With PBEsol, we obtain for the Hf$_{2}$ZrN (110) surface in Pnna (thickness t = 9.4 Å) a DOS near E$_{F}$ (about ±0.2 eV) of 0.828 states/eV per atom. Calculations on the (001) surface of Ni3Cu4 in C2/m (5.2 Å film) with r2SCAN+rVV10 yield a DOS near E$_{F}$ (about ±0.2 eV) of 0.708 states/eV per atom, a spin polarization P close to the Fermi level of -52.69 % and a maximum local spin moment of 0.726 μ_B.